| crystal | space group | theory | rigidity modulus [GPa] | E [GPa] |
|---|---|---|---|---|
| Tl2Cu2ZrTe4 | C2/m | r2SCAN+rVV10 | 19 | 49 |
| HgCu2O4 | P-1, No. 2 | r2SCAN+rVV10 | 22 | 61 |